Simulation summary

NH3 attack on a Ga(OH)2(H2O)-OGa(OH)2(H2O) cluster representing Ga2O3 with Ga–O bond rupture in aqueous medium, 3 additional explicit water molecules, 1 M etchant, pathway in which the metal first binds the incoming group by ωB97M-V/C-PCM//B3LYP-D4 (remark: this method missed its lab check; includes the metal's uptake of water; the metal may hold too few waters; forms with a further bridge, which can be much lower, were left out) -> relative Gibbs energy of the pre-reactive complex (25 °C, separated reactants as zero) -36.1 kJ mol⁻¹, ΔG‡(TS1) vs. separated reactants (Ga–N formation, 25 °C) 4.1 kJ mol⁻¹, ΔG of the intermediate vs. separated reactants (bond intact, new ligand other than H2O on the metal, 25 °C) -22.2 kJ mol⁻¹, ΔG of TS2 vs. separated reactants (Ga–O cleavage, 25 °C) 4.3 kJ mol⁻¹, ΔG of the product complex vs. separated reactants (25 °C) -12.7 kJ mol⁻¹
ZnO (zinc oxide), substitutional rhodium on the zinc site, overall spin moment 1 μB when the defect charge is +2, 2 μB when it is +1 by DFT (r2SCAN) (remark: this method missed its lab check) -> transition level ε(2+/1+) measured from the VBM 0.13 eV, transition level ε(2+/1+) measured down from the CBM 1.13 eV
alpha-quartz SiO2 in P3221, Ga on Si's site next to interstitial H, net spin 0 μB at charge 0 and 1 μB at charge -1 by hybrid DFT (HSE06) (remark: it has rearranged away from the named sites; one charge is never the lowest (negative U)) -> ΔQ (0/-1) 8.75 amu^½ Å, ΔR_max between charge states 0 and -1 0.87 Å
Y-Ta co-doped m-ZrO2 (P21/c), 6.25 cat% Y and 6.25 cat% Ta, in-plane lattice fixed to the polar phase's (001) plane at 0% biaxial strain, most stable orientation of this phase, one Zr28Y2Ta2O64 special quasirandom structure by DFT (PBEsol) (remark: not checked against measurements) -> average low-frequency dielectric constant at constant strain 21.0, static εzz at fixed strain, z along the film normal, the long axis along z and the twofold axis normal to z 17.2, mean high-frequency relative permittivity 5.32, ε_min^S (static, smallest principal value) 16.9, intermediate principal static dielectric constant at constant strain 22.6, largest principal low-frequency dielectric constant, clamped (fixed strain) 23.5
initially bare Cu(111), after adsorbing 6.1 Cl per nm², removal of one surface atom as CuCl(g), 0.66 nm² cell by rev-vdW-DF2//r2SCAN+rVV10 (remark: not checked against measurements; an upper bound) -> energy cost of removal at the easiest site found, with any ligands abstracted from the surface 3.80 eV
Ru in P63/mmc, free-standing (0001) slab, 1.07 nm thick,, 5 layers of atoms, upper face decorated with ordered oxygen adatoms (7.9 nm⁻²), J ∥ [1-100], T = 300 K by DFT (r2SCAN) (remark: not checked against measurements) -> ballistic Landauer conductance per width 18.5 G₀/nm, area-specific ballistic conductance G_bal/A 1.34 ×10¹⁵ S/m², ratio of ballistic conductance per cross-sectional area to that of the bulk 0.956, CRTA conductivity divided by the bulk value at identical τ 0.668, G_bal/G_bal,clean along the same crystal direction 0.774
bond scission of adsorbed SiHCl3 that gives SiCl3* and H* on nickel (111) by r2SCAN+rVV10//rev-vdW-DF2 (remark: the same calculation in rev-vdW-DF2 missed its lab check; the path may rise further; it probably has a faster way to split; only an estimate, as no saddle converged; further bonds break past the saddle) -> activation energy (Ea) relative to the adsorbed reactant state 0.31 eV, transition-state energy relative to the gas-phase reactant -0.24 eV
gas-phase reaction CoCp(chd) → Co(chd) + Cp, chd: 1,3-cyclohexadiene by ωB97M(2)//PBE0-D3(BJ) (remark: not checked against measurements; far from the other functionals; a ground state's spin is unsure) -> BDE_298 627.9 kJ mol⁻¹
rutile TiO2 with 1 Zr for Ti in 8 formula units, (110) film clamped to the lattice of IrO2, space group P1, the ideal rutile cell's axes a ≤ b by DFT-LDA (remark: not checked against measurements; for one orientation of the dopants; undoped rutile TiO2 comes out much too soft; includes local shifts around the defects) -> mean polar off-centring of titanium along the a axis 0.021 Å, average polar displacement of Ti along b 0.008 Å, average c-axis polar displacement of titanium atoms 0.101 Å
the reaction NH3* → NH2* + H* on Al/Co-terminated CoAl(110) by RPBE//rev-vdW-DF2 (remark: not checked against measurements) -> ΔrE for separately adsorbed species -0.22 eV
Nd_Hf at the 180° domain wall on (010) in polar orthorhombic Hf0.5Zr0.5O2 (space group Pca2_1), for a defect in the -1 charge state at (0, 0, 0) of the nonpolar parent cell, one per 53 Å² of wall, cation layers alternating along c, tetragonal distortion inverted, polar layers in registry, Pbca-like wall advancing as O moves through the cation plane by PBEsol on r2SCAN+rVV10 geometries (remark: not checked against measurements) -> clean-wall barrier for an equal wall area 0.729 eV
polar o-phase (Pca21) Hf0.5Zr0.5O2 (001) film with 12 layers of metal ions and vacuum on both sides, P ∥ c, alt. Hf/Zr planes, F⁻ ads. on (+) face, O swapped for F on (−) face, 1 each per 26 Å² by LDA on r2SCAN+rVV10 geometries (remark: not checked against measurements; rough, as the bare film leaves this phase) -> ΔE per added surface charge pair vs. the bare slab (HF consumed, H2O released, ΔE < 0 is favorable) -2.956 eV